{"compound": "non-crystalline InGaZnO4 formed by cooling at 3 kelvin per picosecond", "system": "Zn atom (bonded to 5 O at 1.97 to 2.42 Å), quenched, defect-free, sample ID 3", "method": "r2SCAN with semicore states", "remark": "such values missed their lab check; a learned potential made the glass", "quadrupole coupling C_Q of ⁶⁷Zn [MHz]": 22.4}